Calculated properties

Formula & Space group & Case & Functional & Result & measured \\
\hline
As5 Ga2 In3 & Imm2, no. 44 & - & mBJ & conduction-band effective mass 0.06 m_0 & Ga0.4In0.6As (alloy, F-43m): electron mass 0.038 m_e (300 K, n-type, n = 1e18 to 1e19 cm-3, infrared reflectivity) \\
TiOs2Ge & Fm-3m & - & hybrid DFT (HSE06) & mean atomic volume 13.9 Å^3/atom & - \\
Ba1 I1 O6 Rh1 & P312, no. 149 & sheared by +2.25% between the [11-20] and [0001] axes & hybrid DFT (HSE06) & calculated direct band gap 3.577 eV & - \\
C1 Hf1 Nb1 Zn1 & P-3m1, no. 164 & - & hybrid DFT (HSE06) & min. optical phonon freq. at Γ (imag. as negative) 53.18 cm^-1 & - \\
Al1 Mg1 Zn1 & Imma, no. 74 & - & PET-OMAD-S (machine-learned potential) & min. optical phonon freq. at Γ (imag. as negative) 72.15 cm^-1 & - \\
Ba4PtP & P2/m & -0.5% biaxial strain in the (010) plane & hybrid DFT (HSE06) & mean atomic volume 48.5 Å^3/atom & - \\
I-copper tungsten sulfide & I-42m, no. 121 & - & rVV10 & mean atomic volume 21.6 Å^3/atom & - \\
As2 Ge2 Hf1 Zr1 & P4mm, no. 99 & - & SevenNet-l3i5 (machine-learned potential) & min. optical phonon freq. at Γ (imag. as negative) 70.61 cm^-1 & - \\
carbon diselenide & Cmce, no. 64 & at p = 4.5 GPa & rVV10 & mean atomic volume 22.2 Å^3/atom & - \\
CsLiCdS2 & P3m1 & - & PET-MAD-S 1.6 (machine-learned potential) & mean atomic volume 26.1 Å^3/atom & - \\
BaCd4La & F-43m & - & hybrid DFT (HSE06) & bulk modulus 39 GPa & - \\
Ti6Ga2C & P4/mmm & -2% uniaxial strain along [001] & LDA (VWN) & calculated band-gap energy 0.00 eV & - \\